Simulation summary

## ordered Mg₀.₇₅Cd₀.₂₅Te (P4̄3m), P on the Mg site (PMg), ordered alloy
r²SCAN+rVV10 results
distance from the P atom to its nearest neighbour, Te (charge 0): 2.72 Å
displacement of the P atom from the lattice site (charge 0): 0.60 Å
distance from the P atom to its nearest neighbour, Te (charge -1): 2.66 Å
displacement of the P atom from the lattice site (charge -1): 1.11 Å
distance from the P atom to its nearest neighbour, Te (charge -2): 2.51 Å
displacement of the P atom from the lattice site (charge -2): 2.31 Å